Relaxed structures from a DFT study of interstitial F near the interface of SiO2 on Si(001) (model 2)

They can include metastable forms and reference structures, such as a clean host or a free molecule. Learned potentials proposed many of the starting structures, and made any amorphous part.

A periodic cell (FH6O84Si167, charge -1), relaxed in r2SCAN:
258
Lattice="12.1738 0 0 0 12.1738 0 0.0833 -0.0539 29.9199" pbc="T T T"
H 12.134 8.193 0.048
Si 9.08 6.955 0.189
Si 7.048 10.759 0.54
O 7.866 7.943 0.642
Si 4.124 5.252 0.664
Si 0.949 0.424 0.822
O 8.616 5.583 0.912
O 3.877 6.805 1.046
H 3.541 1.238 1.105
Si 10.075 3.018 1.081
Si 11.175 7.762 1.079
O 2.057 11.43 1.131
Si 4.926 1.766 1.212
Si 0.04 4.101 1.213
Si 10.925 11.655 1.254
Si 7.333 8.846 1.928
O 2.999 9.107 1.871
Si 6.16 0.061 2.21
Si 8.747 4.6 2.219
Si 1.148 2.343 2.302
Si 4.751 3.763 2.366
Si 3.554 7.657 2.404
Si 2.525 10.57 2.445
Si 9.933 1.16 2.475
Si 12.068 6.075 2.452
Si 11.005 9.662 2.455
Si 6.754 4.279 3.526
Si 5.603 8.007 3.494
Si 7.943 0.669 3.631
Si 9.045 9.192 3.611
Si 4.364 11.502 3.609
Si 2.973 3.01 3.68
Si 1.81 6.681 3.694
Si 10.286 5.464 3.81
Si 0.649 10.227 3.818
Si 11.658 1.818 3.873
Si 6.144 6.134 4.886
Si 3.691 1.167 4.975
Si 7.321 2.484 4.986
Si 2.404 4.845 5.046
Si 9.652 7.354 5.035
Si 4.953 9.718 5.008
Si 8.504 10.998 5.01
Si 0.061 12.109 5.124
Si 10.982 3.662 5.152
Si 1.235 8.434 5.159
Si 5.502 1.834 6.347
Si 4.306 5.487 6.299
Si 1.907 0.563 6.417
Si 9.124 3.038 6.423
Si 7.871 6.707 6.396
Si 11.514 7.89 6.425
Si 3.117 9.095 6.395
Si 6.718 10.363 6.399
Si 10.347 11.543 6.399
Si 0.628 4.274 6.48
Si 6.112 0.014 7.736
Si 4.896 3.668 7.707
Si 3.692 7.274 7.74
Si 9.752 1.197 7.76
Si 1.261 2.401 7.768
Si 8.513 4.877 7.761
Si 12.153 6.092 7.812
Si 7.294 8.532 7.761
Si 10.949 9.73 7.774
Si 2.498 10.917 7.772
Si 7.937 0.582 9.114
Si 11.595 1.781 9.121
Si 3.082 3.049 9.103
Si 6.701 4.253 9.121
Si 1.842 6.72 9.116
Si 5.481 7.914 9.125
Si 9.122 9.117 9.12
Si 0.631 10.331 9.109
Si 4.311 11.567 9.117
Si 10.331 5.463 9.153
Si 3.681 1.212 10.469
Si 7.305 2.394 10.463
Si 10.961 3.606 10.47
Si 2.449 4.878 10.45
Si 6.108 6.098 10.477
Si 9.74 7.317 10.491
Si 1.229 8.536 10.505
Si 4.892 9.747 10.49
Si 8.548 10.94 10.492
Si 0.034 12.132 10.507
Si 5.495 1.783 11.85
Si 9.132 2.963 11.818
Si 0.612 4.273 11.799
Si 4.273 5.492 11.81
Si 6.726 10.343 11.848
Si 1.879 0.583 11.851
Si 7.925 6.724 11.852
Si 11.552 7.931 11.864
Si 3.054 9.192 11.851
Si 10.386 11.479 11.878
Si 1.259 2.451 13.127
Si 4.897 3.647 13.15
Si 8.514 4.826 13.103
Si 3.647 7.335 13.136
Si 9.732 1.124 13.197
Si 12.137 6.082 13.167
Si 7.381 8.577 13.246
Si 6.051 12.114 13.243
Si 2.442 10.966 13.313
Si 11.019 9.709 13.35
Si 11.614 1.789 14.44
Si 1.768 6.838 14.443
Si 3.084 3.053 14.497
Si 6.725 4.255 14.5
Si 10.278 5.424 14.495
Si 5.49 7.96 14.474
Si 7.891 0.488 14.574
Si 4.28 11.503 14.721
Si 9.186 9.115 14.754
Si 0.684 10.298 14.757
Si 2.514 5.014 15.655
Si 7.405 2.421 15.805
Si 10.948 3.565 15.79
Si 6.252 6.179 15.775
Si 3.69 1.282 15.946
Si 9.32 7.043 15.944
Si 12.201 0.108 15.953
Si 1.035 8.356 16.09
Si 4.843 9.568 16.091
Si 8.521 10.957 16.145
O 7.746 6.633 16.397
Si 0.616 4.437 16.913
Si 4.159 6.069 17.01
Si 10.158 0.239 17.178
Si 5.588 2.012 17.178
Si 9.325 2.498 17.18
Si 3.15 8.273 17.232
Si 1.824 0.86 17.319
Si 6.727 9.994 17.494
O 12.127 5.768 17.631
Si 10.705 6.526 17.794
O 5.336 3.39 18.007
H 2.213 11.892 18.189
O 6.085 0.942 18.296
Si 1.489 2.951 18.455
F 9.732 5.474 18.515
Si 4.26 4.419 18.65
O 8.964 2.994 18.715
O 11.011 7.634 18.914
O 3.033 8.584 18.865
O 2.915 3.566 18.99
O 10.29 10.116 18.97
Si 6.065 11.656 18.975
Si 10.65 11.654 19.317
Si 7.069 8.548 19.434
O 6.274 7.11 19.464
O 4.591 11.457 19.631
O 0.491 2.913 19.74
Si 10.189 8.719 19.745
O 12.194 11.806 19.843
O 8.63 8.314 19.881
O 4.856 4.941 20.066
O 7.173 11.638 20.167
Si 8.879 3.073 20.324
Si 2.965 8.383 20.463
H 6.422 9.298 20.536
Si 5.372 6.369 20.61
O 9.742 12.11 20.589
O 2.42 0.109 20.865
O 7.973 1.851 20.871
O 1.457 8.004 20.931
O 10.353 2.902 20.957
O 8.196 4.41 20.951
O 4.073 7.29 20.961
Si 3.727 11.317 20.98
Si 8.23 0.273 21.07
O 11.009 8.881 21.126
Si 0.835 0.019 21.197
Si 11.94 2.802 21.166
O 3.292 9.784 21.191
O 0.245 1.395 21.807
O 11.713 6.504 21.825
Si 0.066 8.028 21.757
O 6.311 6.007 21.895
O 0.172 3.965 22.196
O 4.643 11.716 22.249
Si 7.316 4.783 22.27
O 0.697 11.058 22.319
H 8.073 12.071 22.477
O 6.511 3.459 22.759
Si 12.021 5.363 22.91
O 0.236 8.699 23.237
O 8.25 5.213 23.537
Si 0.095 10.278 23.579
O 1.155 5.833 23.718
Si 4.638 0.019 23.784
O 4.961 1.592 23.783
O 10.739 10.778 23.788
O 10.819 5.311 23.974
Si 6.106 2.666 24.103
O 3.178 11.92 24.425
Si 9.43 4.801 24.571
O 9.571 3.189 24.715
O 5.748 11.431 24.665
O 7.348 1.877 24.802
O 8.237 10.627 24.788
O 0.968 10.588 24.917
O 3.244 5.226 25.006
O 5.615 6.36 24.962
O 6.324 8.895 24.95
Si 9.752 11.112 25.023
O 5.501 3.748 25.131
O 9.671 0.553 25.224
Si 1.659 5.422 25.178
Si 8.846 1.935 25.424
Si 6.754 10.397 25.362
Si 4.746 5.108 25.51
Si 2.414 11.017 25.514
O 0.976 3.994 25.589
Si 6.054 7.615 25.879
O 3.312 9.725 25.896
O 9.197 5.476 26.033
O 1.303 6.628 26.205
O 10.345 10.206 26.223
O 2.931 2.497 26.523
Si 1.391 2.931 26.748
O 7.39 7.267 26.72
O 0.474 1.57 26.812
O 4.864 7.922 26.93
O 2.205 11.8 26.913
O 8.777 2.248 27.008
O 6.702 10.529 26.995
O 4.724 5.181 27.128
H 3.635 2.645 27.164
Si 8.287 6.034 27.25
Si 3.743 9.013 27.294
O 12.041 8.515 27.494
Si 1.112 7.441 27.594
Si 11.16 9.893 27.569
Si 0.933 0.256 27.679
O 7.309 4.826 27.737
O 2.444 8.307 27.945
O 12.049 11.221 27.855
O 5.442 2.926 28.073
O 1.16 3.713 28.128
Si 5.778 4.52 28.145
O 5.531 0.302 28.255
O 4.437 10.067 28.324
Si 5.857 10.874 28.363
O 9.299 0.166 28.482
Si 8.891 1.735 28.521
O 9.168 6.589 28.5
O 0.936 6.289 28.738
O 10.03 9.804 28.753
Si 5.88 1.685 29.035
O 1.284 0.778 29.174
O 7.474 1.837 29.287
Si 1.329 4.794 29.295
O 9.895 2.66 29.386
O 5.513 5.129 29.61
Si 9.411 11.11 29.575
O 2.901 4.723 29.743

A periodic cell (FH6O84Si167, net moment 1 μB), relaxed in r2SCAN:
258
Lattice="12.1738 0 0 0 12.1738 0 0.0833 -0.0539 29.9199" pbc="T T T"
H 12.116 8.175 0.057
Si 9.066 6.949 0.213
Si 7.033 10.748 0.541
Si 4.101 5.238 0.664
O 7.846 7.933 0.657
Si 0.929 0.411 0.824
O 8.596 5.575 0.929
H 3.521 1.228 1.103
Si 10.059 3.01 1.093
O 3.839 6.787 1.051
Si 11.159 7.754 1.094
O 2.037 11.419 1.138
Si 4.906 1.756 1.215
Si 0.022 4.096 1.221
Si 10.906 11.645 1.262
Si 7.309 8.839 1.936
O 2.974 9.092 1.878
Si 6.139 0.05 2.209
Si 8.726 4.588 2.231
Si 1.126 2.334 2.303
Si 4.729 3.752 2.369
Si 3.527 7.642 2.408
Si 2.504 10.557 2.449
Si 9.91 1.15 2.48
Si 12.046 6.065 2.466
Si 10.984 9.653 2.465
Si 6.73 4.267 3.534
Si 5.576 7.99 3.498
Si 7.919 0.658 3.633
Si 9.021 9.182 3.618
Si 4.344 11.488 3.608
Si 2.95 2.999 3.68
Si 1.786 6.67 3.704
Si 10.263 5.454 3.821
Si 0.627 10.217 3.825
Si 11.635 1.81 3.875
Si 6.117 6.119 4.895
Si 3.667 1.154 4.971
Si 7.297 2.471 4.989
Si 9.624 7.344 5.044
Si 4.924 9.703 5.007
Si 8.477 10.987 5.013
Si 2.381 4.832 5.05
Si 0.035 12.101 5.122
Si 10.958 3.65 5.159
Si 1.206 8.423 5.166
Si 5.475 1.819 6.346
Si 4.279 5.47 6.309
Si 1.88 0.556 6.409
Si 9.099 3.026 6.426
Si 7.843 6.697 6.406
Si 11.486 7.88 6.431
Si 3.088 9.083 6.397
Si 6.688 10.347 6.396
Si 10.322 11.533 6.396
Si 0.606 4.264 6.484
Si 6.078 -0.004 7.731
Si 4.869 3.645 7.715
Si 3.664 7.264 7.744
Si 9.727 1.183 7.759
Si 1.238 2.389 7.765
Si 8.485 4.864 7.766
Si 12.127 6.081 7.814
Si 7.263 8.525 7.769
Si 10.917 9.723 7.776
Si 2.462 10.91 7.761
Si 7.907 0.56 9.099
Si 11.575 1.77 9.115
Si 3.054 3.024 9.113
Si 6.673 4.234 9.124
Si 1.815 6.709 9.118
Si 5.447 7.909 9.13
Si 9.093 9.115 9.127
Si 0.599 10.328 9.104
Si 4.267 11.558 9.105
Si 10.306 5.45 9.154
Si 7.275 2.361 10.446
Si 2.426 4.865 10.448
Si 3.647 1.182 10.486
Si 10.931 3.586 10.461
Si 6.088 6.09 10.469
Si 9.706 7.306 10.481
Si 1.197 8.532 10.497
Si 4.843 9.753 10.478
Si 8.51 10.937 10.499
Si 12.181 12.125 10.508
Si 5.474 1.759 11.845
Si 9.101 2.923 11.793
Si 0.59 4.243 11.787
Si 4.256 5.474 11.806
Si 7.9 6.718 11.85
Si 11.52 7.931 11.848
Si 6.664 10.356 11.83
Si 1.842 0.552 11.883
Si 3.011 9.187 11.851
Si 10.357 11.5 11.877
Si 1.238 2.435 13.141
Si 4.889 3.625 13.134
Si 8.482 4.792 13.059
Si 12.101 6.063 13.121
Si 3.642 7.336 13.117
Si 9.717 1.133 13.226
Si 7.329 8.577 13.21
Si 10.963 9.716 13.322
Si 6.031 12.114 13.26
Si 2.423 10.929 13.364
Si 10.263 5.363 14.43
Si 1.78 6.712 14.385
Si 11.6 1.816 14.482
Si 3.093 3.003 14.482
Si 6.709 4.241 14.484
Si 5.466 7.951 14.478
Si 7.864 0.526 14.599
Si 9.082 9.263 14.682
Si 0.576 10.347 14.783
Si 4.278 11.481 14.759
Si 8.932 7.047 15.337
Si 2.552 4.944 15.663
Si 7.401 2.457 15.837
Si 10.988 3.629 15.835
Si 6.201 6.148 15.752
Si 12.152 0.152 16.038
Si 3.685 1.264 15.966
Si 1.262 8.371 15.981
Si 4.911 9.555 16.129
Si 8.492 11.034 16.187
O 7.707 6.633 16.387
F 10.338 7.116 16.935
Si 0.695 4.425 16.983
Si 4.179 5.995 17.039
Si 5.591 1.974 17.197
Si 9.343 2.625 17.196
Si 10.108 0.312 17.274
Si 3.277 8.227 17.309
Si 1.831 0.848 17.361
Si 11.913 7.304 17.408
Si 6.802 9.938 17.565
O 0.25 5.824 17.772
O 5.343 3.31 18.097
O 6.075 0.826 18.233
H 2.2 11.856 18.206
Si 1.52 2.919 18.534
O 9.114 3.38 18.659
Si 4.293 4.375 18.715
O 11.628 8.072 18.78
O 2.994 8.519 18.909
Si 6.046 11.595 19.022
O 2.932 3.557 19.077
O 10.072 10.143 19.105
O 8.985 7.853 19.441
Si 7.416 8.378 19.367
Si 10.538 11.666 19.411
O 6.37 7.121 19.516
Si 10.383 8.66 19.628
O 4.545 11.399 19.617
O 0.506 2.879 19.799
O 12.102 11.736 19.883
O 4.923 4.955 20.086
Si 8.918 3.19 20.259
O 7.071 11.679 20.279
O 7.923 1.949 20.523
Si 2.98 8.341 20.523
Si 5.446 6.377 20.646
H 7.213 9.196 20.584
O 9.656 -0.006 20.678
O 2.361 0.055 20.828
O 10.338 2.846 20.944
Si 8.138 0.435 21.048
O 8.278 4.482 21.001
O 4.143 7.293 20.976
O 1.497 7.922 21.02
Si 3.688 11.296 20.98
O 11.015 8.752 21.105
Si 11.92 2.742 21.21
O 3.286 9.757 21.217
Si 0.788 12.123 21.213
O 0.2 1.321 21.832
O 11.727 6.418 21.832
Si 0.074 7.946 21.799
O 6.35 6 21.945
O 4.592 11.742 22.234
O 0.133 3.881 22.267
Si 7.368 4.786 22.322
O 0.693 10.972 22.318
H 7.952 0.32 22.495
O 6.603 3.418 22.756
Si 12.027 5.304 22.951
O 0.189 8.639 23.267
O 8.27 5.221 23.601
Si 0.083 10.226 23.601
O 1.177 5.789 23.717
Si 4.624 0.022 23.779
O 4.981 1.59 23.77
O 10.739 10.757 23.797
O 10.838 5.301 24.027
Si 6.137 2.648 24.106
O 3.168 11.928 24.433
Si 9.451 4.786 24.627
O 5.736 11.408 24.63
O 9.578 3.171 24.734
O 7.356 1.85 24.827
O 8.229 10.641 24.772
O 0.978 10.547 24.916
O 3.258 5.206 25.012
O 5.62 6.359 24.956
O 6.34 8.884 24.95
Si 9.748 11.097 25.032
O 5.527 3.752 25.104
O 9.688 0.538 25.243
Si 1.674 5.398 25.189
Si 8.857 1.915 25.447
Si 6.749 10.395 25.351
Si 4.763 5.101 25.507
Si 2.416 11.003 25.518
O 0.99 3.972 25.596
Si 6.065 7.606 25.882
O 3.33 9.72 25.888
O 9.224 5.451 26.088
O 1.305 6.611 26.202
O 10.326 10.175 26.226
O 2.929 2.477 26.569
O 7.399 7.247 26.72
O 0.47 1.551 26.811
Si 1.386 2.912 26.766
O 4.875 7.915 26.931
O 2.193 11.774 26.918
O 8.778 2.236 27.026
O 6.69 10.537 26.982
O 4.743 5.17 27.123
H 3.631 2.655 27.204
Si 8.292 6.024 27.28
Si 3.748 9.002 27.289
O 12.037 8.498 27.494
Si 1.111 7.428 27.591
Si 11.148 9.872 27.573
Si 0.921 0.236 27.68
O 7.316 4.817 27.77
O 2.443 8.297 27.93
O 12.032 11.205 27.85
O 5.442 2.921 28.082
O 1.122 3.698 28.137
Si 5.78 4.513 28.159
O 5.519 0.297 28.258
O 4.433 10.057 28.323
Si 5.848 10.87 28.358
O 9.288 0.15 28.492
Si 8.883 1.719 28.538
O 9.164 6.593 28.525
O 0.936 6.281 28.74
O 10.021 9.786 28.761
Si 5.871 1.675 29.042
O 1.266 0.759 29.177
O 7.464 1.82 29.302
Si 1.312 4.783 29.298
O 9.886 2.646 29.4
O 5.495 5.126 29.619
Si 9.4 11.091 29.581
O 2.887 4.697 29.738

A periodic cell (FH6O84Si167, charge +1), relaxed in r2SCAN:
258
Lattice="12.1738 0 0 0 12.1738 0 0.0833 -0.0539 29.9199" pbc="T T T"
H 12.126 8.187 0.062
Si 9.069 6.954 0.205
Si 7.031 10.75 0.538
Si 4.093 5.241 0.666
O 7.85 7.94 0.653
Si 0.926 0.413 0.82
O 8.597 5.584 0.928
H 3.514 1.229 1.12
Si 10.051 3.012 1.086
O 3.832 6.79 1.053
Si 11.161 7.76 1.089
O 2.034 11.424 1.139
Si 4.9 1.757 1.218
Si 0.014 4.097 1.222
Si 10.904 11.649 1.261
Si 7.309 8.844 1.93
O 2.969 9.099 1.883
Si 6.138 0.053 2.207
Si 8.723 4.594 2.225
Si 1.122 2.336 2.3
Si 4.725 3.756 2.369
Si 3.522 7.648 2.407
Si 2.501 10.565 2.449
Si 9.908 1.154 2.478
Si 12.042 6.07 2.461
Si 10.983 9.658 2.463
Si 6.726 4.276 3.527
Si 5.574 8 3.491
Si 7.916 0.666 3.629
Si 9.019 9.191 3.614
Si 4.342 11.497 3.606
Si 2.944 3.006 3.677
Si 1.78 6.677 3.702
Si 10.259 5.461 3.816
Si 0.622 10.226 3.824
Si 11.633 1.815 3.872
Si 6.115 6.131 4.885
Si 3.663 1.163 4.968
Si 7.294 2.482 4.982
Si 2.376 4.84 5.045
Si 9.623 7.354 5.036
Si 4.922 9.712 5.003
Si 8.475 10.998 5.007
Si 0.031 12.109 5.125
Si 10.957 3.658 5.151
Si 1.204 8.432 5.161
Si 5.471 1.834 6.339
Si 4.276 5.486 6.296
Si 1.878 0.567 6.409
Si 9.097 3.037 6.417
Si 7.84 6.709 6.395
Si 11.481 7.894 6.425
Si 3.085 9.098 6.39
Si 6.686 10.363 6.39
Si 10.313 11.547 6.395
Si 0.6 4.274 6.478
Si 6.078 0.014 7.723
Si 4.863 3.666 7.7
Si 3.661 7.278 7.731
Si 9.718 1.199 7.759
Si 1.23 2.4 7.761
Si 8.485 4.877 7.751
Si 12.123 6.095 7.805
Si 7.263 8.539 7.756
Si 10.913 9.737 7.77
Si 2.464 10.922 7.762
Si 7.897 0.584 9.104
Si 11.565 1.785 9.115
Si 3.047 3.048 9.097
Si 6.672 4.249 9.105
Si 10.3 5.468 9.143
Si 1.812 6.726 9.104
Si 5.447 7.924 9.112
Si 9.087 9.133 9.12
Si 0.594 10.35 9.097
Si 4.275 11.576 9.102
Si 2.417 4.885 10.436
Si 6.08 6.1 10.444
Si 3.644 1.21 10.465
Si 7.253 2.388 10.453
Si 10.923 3.61 10.457
Si 9.703 7.325 10.475
Si 1.195 8.553 10.478
Si 4.861 9.764 10.472
Si 8.514 10.957 10.498
Si 12.175 12.142 10.511
Si 9.089 2.947 11.787
Si 0.58 4.272 11.781
Si 4.26 5.481 11.779
Si 7.884 6.729 11.826
Si 11.516 7.96 11.833
Si 3.014 9.215 11.819
Si 6.681 10.373 11.841
Si 1.844 0.597 11.858
Si 5.444 1.785 11.854
Si 10.35 11.519 11.889
Si 8.431 4.8 13.047
Si 1.23 2.471 13.134
Si 12.089 6.102 13.114
Si 3.66 7.354 13.056
Si 9.7 1.163 13.226
Si 4.838 3.648 13.152
Si 7.327 8.586 13.211
Si 10.974 9.724 13.333
Si 2.443 10.977 13.31
Si 6.02 12.134 13.263
Si 1.803 6.775 14.32
Si 10.222 5.38 14.398
Si 11.588 1.861 14.464
Si 3.03 3.076 14.527
Si 6.678 4.213 14.489
Si 5.443 7.977 14.452
Si 7.858 0.521 14.6
Si 9.111 9.196 14.722
Si 0.623 10.415 14.728
Si 4.257 11.519 14.753
Si 9.098 7.019 15.635
Si 2.449 5.044 15.706
Si 6.137 6.145 15.697
Si 10.922 3.649 15.83
Si 7.38 2.431 15.868
Si 1.341 8.463 15.887
Si 12.153 0.187 15.993
Si 3.647 1.307 15.964
Si 4.897 9.584 16.111
Si 8.474 10.995 16.172
O 7.654 6.625 16.291
O 12.144 7.898 16.669
Si 0.516 4.623 17.042
Si 4.147 6.051 17.032
Si 10.126 0.225 17.239
Si 5.545 1.983 17.211
Si 9.338 2.555 17.215
F 9.983 6.704 17.157
Si 1.764 0.994 17.338
Si 3.274 8.279 17.319
Si 11.688 6.691 17.619
Si 6.763 9.965 17.56
O 5.291 3.346 18.063
O 5.996 0.86 18.288
H 2.117 12.097 18.302
Si 1.423 3.069 18.537
O 9.163 3.308 18.681
Si 4.264 4.424 18.689
O 10.607 9.835 18.815
O 2.971 8.528 18.922
O 2.864 3.665 19.016
Si 5.975 11.599 19.024
O 11.361 7.237 19.082
Si 10.659 11.411 19.275
Si 7.299 8.431 19.413
O 6.351 7.094 19.488
O 8.881 8.015 19.564
O 4.479 11.348 19.596
Si 10.43 8.463 19.654
O 0.504 2.911 19.848
O 12.137 11.745 19.868
O 4.891 4.949 20.077
Si 8.949 3.071 20.277
O 6.961 11.62 20.305
O 8.068 1.744 20.482
Si 2.981 8.328 20.543
O 9.585 11.695 20.461
Si 5.446 6.356 20.643
H 6.951 9.208 20.619
O 2.365 0.047 20.859
Si 8.206 0.21 20.98
O 10.358 2.781 20.997
O 8.243 4.346 20.979
O 4.159 7.292 20.979
O 1.507 7.873 21.028
Si 3.677 11.273 20.999
O 11.07 8.743 21.098
Si 0.793 12.101 21.224
Si 11.937 2.724 21.267
O 3.265 9.739 21.251
Si 0.096 7.914 21.834
O 0.218 1.296 21.857
O 6.375 5.954 21.911
O 11.72 6.398 21.876
O 4.606 11.724 22.23
O 0.136 3.862 22.322
Si 7.364 4.718 22.306
O 0.672 10.937 22.308
H 8.151 0.105 22.437
O 6.574 3.37 22.748
Si 12.028 5.29 23
O 0.202 8.62 23.29
O 8.285 5.165 23.562
Si 0.076 10.21 23.611
O 1.183 5.791 23.741
Si 4.619 -0.003 23.782
O 4.959 1.567 23.789
O 10.728 10.733 23.798
Si 6.126 2.615 24.114
O 10.839 5.286 24.07
O 3.16 11.892 24.419
Si 9.441 4.756 24.632
O 5.733 11.387 24.631
O 9.577 3.144 24.74
O 7.357 1.814 24.811
O 8.225 10.621 24.776
O 0.965 10.546 24.922
O 3.272 5.183 25.009
O 5.632 6.34 24.959
O 6.334 8.868 24.957
Si 9.743 11.075 25.039
O 5.545 3.733 25.112
Si 1.693 5.389 25.208
O 9.688 0.515 25.252
Si 8.85 1.888 25.449
Si 6.746 10.377 25.357
Si 4.776 5.082 25.51
Si 2.409 10.988 25.522
O 0.998 3.966 25.605
Si 6.058 7.592 25.89
O 3.313 9.701 25.898
O 9.186 5.433 26.079
O 1.333 6.602 26.222
O 10.325 10.154 26.23
O 2.929 2.464 26.582
O 7.386 7.24 26.739
O 0.466 1.544 26.81
Si 1.386 2.903 26.773
O 4.86 7.897 26.931
O 2.193 11.771 26.916
O 8.753 2.219 27.025
O 6.689 10.529 26.987
O 4.748 5.159 27.125
H 3.63 2.645 27.217
Si 8.282 6.015 27.288
Si 3.741 8.988 27.299
O 12.038 8.488 27.498
Si 1.114 7.421 27.605
Si 11.15 9.861 27.577
Si 0.918 0.229 27.678
O 7.317 4.808 27.794
O 12.032 11.196 27.849
O 2.441 8.291 27.957
O 5.44 2.914 28.09
O 1.117 3.688 28.145
Si 5.779 4.506 28.169
O 5.509 0.289 28.261
O 4.433 10.045 28.326
Si 5.843 10.863 28.359
O 9.291 0.145 28.491
Si 8.873 1.711 28.538
O 9.171 6.589 28.52
O 0.923 6.274 28.751
O 10.024 9.78 28.768
Si 5.865 1.666 29.045
O 1.263 0.756 29.174
O 7.459 1.801 29.312
Si 1.305 4.776 29.301
O 9.874 2.645 29.397
O 5.487 5.125 29.625
Si 9.4 11.088 29.58
O 2.879 4.695 29.745
